rev-vdW-DF2 gives ordered Hf0.25Zr0.25Ti0.5S2 (P2/m) an optical transition energy (median) of 2.145 eV.

HSE06 gives the (010) surface plane of BaSnS3 (Pnma) (7.9 Å thick film) a calculated min. direct gap of 2.435 eV.

r²SCAN gives the (110) surface plane of ZrAuGa (Pnma) (3.4 Å thick film) a DOS within ~0.2 eV of EF of 0.672 states/eV per atom.

HSE06 gives GdPd2Ga2Si (Cmmm) a volume per atom of 17.1 Å³ per atom.

GGA-PBEsol gives NaLiReI6 (P312) (remark: not the ground state) a net magnetic moment μ of 0.33 μ_B/atom.

optB88-vdW gives Ag2ZnSiS2Te2 (Fmm2) a DOS within ~0.4 eV of EF of 0.082 states/eV per atom.

LDA predicts that a neutral vacancy on the Ga sublattice (V_Ga) (14-fold site) in YCo4Ga8 (I4/mmm) (26-site supercell, all Δμ = 0 relative to the elemental phases) (remark: doubtful: it includes the strain energy of another functional's geometry) has an E_f of 1.34 eV.

r²SCAN predicts that the (100) surface plane of Al2BiSbO8 (Cmmm) (9.6 Å thick film) has a surface energy of 2.04 J m-2.

SevenNet-0 (machine-learned potential) predicts that Pd3AgCu2Au2In4 (P3m1) (remark: doubtful: the cell and its end members may not have kept one structure) has an energy of mixing ΔE_mix (reference states: Pd3AgCu4In4 and Pd3AgAu4In4, both in space group P3m1) of -3.493 meV atom⁻¹.

optB86b-vdW predicts that the (001) surface of ZrPtGe (Pnma) (15.3 Å film) has a WF of 4.22 eV.

r²SCAN gives Cs4IrS4 (C2/m) (remark: not the ground state; doubtful: the gap is so narrow that the bands may be inverted) an electron effective mass m* of 1.68 m₀.

r²SCAN gives Heusler NbCo2Al a lattice parameter a of 5.935 Å. In the lab, it shows a = 5.935 Å (298 K).

r2SCAN+D3(BJ)+SOC gives TaNb7N8 (P-6m2) a DOS within ~0.4 eV of EF of 0.181 states/eV per atom and an energy of mixing ΔE_mix (reference states: NbN and TaN, both in space group P63/mmc) of -1.792 meV atom⁻¹.

r²SCAN gives Si3As4 (P-43m) a lattice parameter a of 5.326 Å.

r²SCAN gives the (110) surface plane of RuCoGa2 (Fm-3m) (4.1 Å thick film) an average distance from each atom to its closest neighbor of 2.571 Å, a film thickness (nucleus to nucleus) of 2.661 Å and a minimum nearest-neighbour distance of 2.555 Å.

GGA-PBEsol predicts that CaCdC4N4S4 (C2) has a calculated Eg of 2.86 eV.

OFR2 gives the (110) surface plane of RhZnSn (F-43m) (10.7 Å thick film) (remark: doubtful: it includes the strain energy of another functional's geometry) a surface energy of 1.13 J m-2.

HSE03 gives Hf3Cr3AsP2 (P-62m) a DOS within ~0.4 eV of EF of 0.587 states/eV per atom and an energy of mixing ΔE_mix (reference states: HfCrP and HfCrAs, both in space group P-62m) of 35.59 meV atom⁻¹.

r2SCAN+D3(BJ) predicts that a neutral vacancy on the Zr sublattice (V_Zr) (next to 2 S and 4 Se) in ordered Hf0.5Zr0.5S0.5Se1.5 (P2/m) (24-atom simulation cell) has a calculated maximum bandgap in the neighbourhood of the Fermi energy of 0.729 eV and a calculated HOMO-LUMO gap of 0.729 eV.

r²SCAN predicts that substitutional Al on the Rh site (Al_Rh) in MnRh2S4 (I41/amd) (substitution level 1/8) has a total magnetization of the cell of 0.000 μ_B and a maximum spin magnetic moment on a single atom of 4.199 μ_B.

r²SCAN gives Rb2KNb3O9 (P3m1) a formation energy of -2.73 eV per atom.

GGA-PBEsol predicts that a neutral Ge-on-V antisite (site 1 of 5) in V12RuGe3 (Pmmm) (32-atom cell, from the pure elements) has an E_f of 0.23 eV.

GGA-PBEsol gives the (001) surface of Y4Ga2N (I4/mmm) (7.4 Å film) a DOS within ~0.2 eV of EF of 0.632 states/eV per atom.

HSE06 predicts that neutral antisite Ga on the Al sublattice (Ga_Al) in ordered Ga0.75Al0.25As0.5Sb0.5 (C2) (32-site supercell, all Δμ = 0 relative to the elemental phases) (remark: doubtful: it includes the strain energy of another functional's geometry) has an E_f of 0.18 eV.

rVV10 predicts that substitutional Se on the Br site (Se_Br) in CuAs7PS7Br (P21/c) (substitution level 1/4) has a substitutional energy of 1.85 eV.

GGA-PBEsol gives Au substituting for Ag in IrAg2Zn8 (Immm) (1 in 8) a DOS within ~0.4 eV of EF of 0.265 states/eV per atom.

PET-OMAD-S (machine-learned potential) gives a neutral vacancy on the Sn sublattice (V_Sn) in Ba3Pt7Sn2 (C2/m) (36-site supercell, all Δμ = 0 relative to the elemental phases) an E_f of 1.37 eV.

HSE06 gives the (001) surface plane of NbNi2 (I4/mmm) (3.9 Å thick film) a WF of 5.02 eV.

HSE06 gives the (001) surface of SiSn (I213) (10.7 Å film, hydrogen-capped) (remark: doubtful: it includes the strain energy of another functional's geometry) a surface energy referenced to the bulk and molecular H2 of -0.047 J m-2.

r2SCAN+rVV10 gives Rb2FeSe2O6 (R-3m) a maximum spin magnetic moment on a single atom of 3.598 μ_B.

HSE06 predicts that Mo substituting for Mg in wurtzite MgTe (P63mc) (1 in 24) has a calculated HOMO-LUMO gap of 1.305 eV, a total magnetization of the cell of 4 μ_B and a maximum spin magnetic moment on a single atom of 3.131 μ_B.

HSE06 predicts that substitutional I on the S site (I_S) in 2H-niobium disulfide (substitution level 1/16) (remark: doubtful: it includes the strain energy of another functional's geometry) has a substitutional energy of -0.21 eV.